Formula; Space group; System; Functional; Remark; Result
4H-silicon carbide; -; point defect Si(C), 4H phase, 0 charge state, C_3v configuration; PBEsol at r²SCAN's lattice; -; ⟨d(Si–Si)⟩ over 4 Si neighbors of the defect Si 2.153 angstrom
an isolated pair of neutral Ni and Br atoms; -; lowest electronic state found, head-on collision, by centre-of-mass energy; scalar-relativistic ωB97M-V; not checked against measurements; "minimum approach distance at an energy of 1000 eV 0.575 angstrom; minimum approach distance at an energy of 3000 eV 0.3999 angstrom"
elementary step CH2CCH* + * → CHCCH* + H* on Rh(211); -; -; optB88-vdW//rev-vdW-DF2; not checked against measurements; surface reaction energy ΔE, each adsorbate in its own cell -0.11 eV
neutral H atom interacting with a neutral La atom in vacuum; -; lowest-energy state found, with respect to the isolated atoms; scalar-relativistic CCSD(T); not checked against measurements; "potential energy of interaction with the atoms 0.8 Å apart 34.11 eV; potential energy of interaction with the atoms 0.9 Å apart 21.09 eV; potential energy of interaction with the atoms 1 Å apart 12.88 eV; potential energy of interaction with the atoms 1.1 Å apart 7.591 eV; potential energy of interaction with the atoms 1.2 Å apart 4.098 eV; potential energy of interaction with the atoms 1.3 Å apart 1.727 eV"
an extra Sb atom in organosilicate glass (SiCOH) with two methyl groups to three Si; -; charge 0, mean over cells; r²SCAN+rVV10 on r²SCAN geometries; "not checked against measurements; the glass is a bond-switching model"; Em for migration 10 Å away from the lowest-energy site 2.04 eV
amorphous SiO2; -; reaction Si-O + HBr → Si-Br + H-O of one molecule with one Si-O bond, mean over 3 typical bonds; rev-vdW-DF2 on r²SCAN+rVV10 geometries; "barely checked against measurements; a learned potential made the glass; probably about 0.2 eV too low, to judge by coupled cluster on molecules; at some sites the attacked bond doesn't fully break"; "ΔE‡ (relative to the separated gas molecule and glass) 1.65 eV; ΔE‡ relative to the molecule's lowest minimum beside the bond 1.62 eV"
a-InGaZnO (In:Ga:Zn = 2:1:1); -; "In atom (neighbours O at 2.04, 2.11, 2.13, 2.16, 2.17 and 2.54 Å; nearest metal Zn at 3.16 Å; 3.64 Å from the defect) at an O vacancy (charge +2; the missing O was bonded to 1 In and 2 Ga; nearest metals Ga at 2.3 Å, In at 2.5 Å, Ga at 2.6 Å, In at 3.1 Å and In at 3.6 Å)"; r²SCAN ΔSCF; "not checked against measurements; a learned potential made the glass; without the cell's charged background, about 0.2 eV higher per unit of positive charge"; In 3d core-level binding energy shift relative to the In average in the defect-free film -0.77 eV
rutile TiO2 with 1 Al for Ti and 1 interstitial H in 8 formula units; -; lowest arrangement found, (110) film at +2% biaxial strain, space group P1, the ideal rutile cell's axes a ≤ b, single domain at 0 K and fixed strain; DFT-PBEsol; "the same calculation in r2SCAN+rVV10 missed its lab check; the cell is polar, so this may be a frozen ferroelectric's response; undoped rutile TiO2 comes out much too soft"; "large-signal εr (E ⊥ film plane, ±1 MV/cm) 94.4; through-thickness polarization induced by a 1 MV/cm field (polarity with the weaker response) 7.35 μC/cm2; out-of-plane energy storage density at 1 MV/cm (stiffer polarity) 3.38 J/cm³"
zb-GaN:B with B on 4.17% of cation sites; -; zero pressure, one Ga46B2N48 SQS; r²SCAN+rVV10; -; "mean Bader net atomic charge on gallium 1.65 e; mean Bader net atomic charge on boron 2.21 e; mean Bader net atomic charge on nitrogen -1.68 e"
gas-phase dissociative electron attachment e⁻ + AsH2(tBu) → AsH2⁻ + tBu; -; -; CCSD(T)//ωB97X-D3(BJ); not checked against measurements; thermochemical threshold at 0 K 1.21 eV
orthorhombic V2B3; Cmcm, #63; -; RPBE; not checked against measurements; "λep 0.284; λtr (∥ a) 0.294; λtr along the b axis 0.296; λtr along the c axis 0.300; ω_log 40.6 meV"
TiN(111) ending in a complete oxygen layer at the would-be nitrogen sites, with every third O atom bonded to H; -; "reaction O-H* + HfCp(OMe)3 → O-Hf(C5H5)(OMe)2* + MeOH (with further changes of bonds; HfCp(OMe)3 = (cyclopentadienyl)trimethoxohafnium), cell footprint 0.93 nm²"; rev-vdW-DF2//r²SCAN+rVV10; not checked against measurements; reaction energy with the products still adsorbed, referenced to the separated reactants -1.38 eV
amorphous Al2O3 with 7.2 OH per nm²; -; reaction AsH3 → AsH2* + H* (with the H going to the surface's O), 1.11 nm² cell, gas at 10 Pa; transition-state theory on HSE06-D3(BJ)//r²SCAN+rVV10; "r2SCAN+rVV10 missed its lab check on sticking probabilities; a lower path may exist; one patch of a glass that a learned potential made; the product can fall back, so it assumes a further step that takes 1 s; the slab has a lower form"; "log10 of the net rate per site in s⁻¹ at 150 °C, for this reaction in the absence of competing ones -11.3; log10 of the net rate per site in s⁻¹ at 250 °C, for this reaction in the absence of competing ones -11.2; log10 of the net rate per site in s⁻¹ at 350 °C, for this reaction in the absence of competing ones -11.2; log10 of the net rate per site in s⁻¹ at 450 °C, for this reaction in the absence of competing ones -11.1"
H-terminated Ru(0001) with one H atom in every fcc hollow; -; reaction HfCl4 → HfCl3* + Cl*, 1.01 nm² periodic slab, gas held at 10 Pa; transition-state theory on r²SCAN+rVV10; "this method missed its lab check on sticking probabilities; another reaction may be faster; the product can fall back, so it assumes a further step that takes 1 s"; "log10 of the net rate per site in s⁻¹ at 150 °C, for this reaction in the absence of competing ones -11.1; log10 of the net rate per site in s⁻¹ at 250 °C, for this reaction in the absence of competing ones -11.5; log10 of the net rate per site in s⁻¹ at 350 °C, for this reaction in the absence of competing ones -11.7; log10 of the net rate per site in s⁻¹ at 450 °C, for this reaction in the absence of competing ones -11.8"
an isolated pair of neutral H and Hf atoms; -; lowest electronic state found, relative to the separate atoms; scalar-relativistic ωB97M-V; not checked against measurements; "potential energy of interaction with the atoms 0.07 Å apart 7912.5 eV; potential energy of interaction with the atoms 0.1 Å apart 4513.8 eV; potential energy of interaction with the atoms 0.125 Å apart 3098.6 eV; potential energy of interaction with the atoms 0.15 Å apart 2229.4 eV; potential energy of interaction with the atoms 0.2 Å apart 1247.1 eV; potential energy of interaction with the atoms 0.25 Å apart 754.0 eV"
fluorinated (-111)-oriented slab of monoclinic HfO2 with 18.3 × 10¹⁴ fluorine atoms per cm²; -; reaction Hf* + 4 F* + H(Me2amd)(g) → Hf vacancy + HfF3(Me2amd)(g) + HF(g) (Me2amd = N,N'-dimethylacetamidinate) at a top Hf atom (originally bonded to already come out onto the surface, 6.3 Å from its site, and has 6 F), with surface reconstruction, 1.31 nm² surface cell; HSE06-D3(BJ)//r²SCAN+rVV10; "r2SCAN+rVV10 missed its lab check on which materials etch; the surface has many rebuilt forms, and lower ones may exist; the surface is metastable, as it has a lower form"; overall reaction energy, normalised to the number of atoms removed 2.78 eV
BH2 adsorbate on W(110); -; -; optB88-vdW//rev-vdW-DF2; the same calculation in rev-vdW-DF2 missed its lab check; ΔE_form (ref. BH3(g) and H2(g)) -2.46 eV
gas-phase dissociative ionization e⁻ + BCl2(Me-amd) → BCl(Me-amd)⁺ + Cl + 2 e⁻; -; Me-amd: N,N'-dimethylacetamidinato; ωB97M-V//ωB97X-D3(BJ); not checked against measurements; thermochemical threshold at 0 K 9.84 eV
Lu-doped wurtzite Al0.75Sc0.25N with Lu on 4.17% of cation sites; -; zero pressure, one Al34Sc12Lu2N48 SQS; DFT (LDA); -; piezoelectrically stiffened longitudinal sound velocity along the c axis 8.47 km/s
elementary step MoOCl2* + * → MoOCl* + Cl* on Mo(321); -; -; rev-vdW-DF2; "this method missed its lab check; no saddle, as the path falls straight to the products; the top lies below the separated reactants or products"; proposed-path barrier height above the adsorbed initial state -0.04 eV
isolated Mo atom on defective free-standing ML GaS (one V_S, upper face); -; initial adsorption site, atom arriving from below; r²SCAN+rVV10; this method missed its lab check; height relative to the layer mid-plane (negative below) -3.95 angstrom
layered hexagonal (held flat) GaN with Mg on 12.5% of the cation sites and compensating vacancies on 4.17% of the N sites; -; stress-free, one quasi-random Ga42Mg6N46 cell; DFT-r2SCAN; not checked against measurements; relative energy (wurtzite phase = 0) 364.5 meV per formula unit
gas-phase ion-pair formation e⁻ + AlMe2(SH) → AlMe(SH)⁺ + CH3⁻ + e⁻; -; -; CCSD(T)//ωB97X-D3(BJ); not checked against measurements; thermochemical threshold at 0 K 10.17 eV
free-standing (101) slab of tetragonal (P42/nmc) Hf0.5Zr0.5O2 with 5 cation layers; -; indices based on a 3.6 × 3.6 × 5.2 Å unit cell, layered Hf/Zr ordering, 2 adsorbed H2O per face, 45 Å² surface cell; r²SCAN+rVV10; "not checked against measurements; it may have no barrier to the lower form; sensitive to the arrangement of H; only metastable; the k-mesh can miss a band edge"; "EA (bulk band edge, higher-vacuum-level surface) 2.47 eV; E_vac − E_CBM(bulk) at the face with the lower vacuum level 2.05 eV"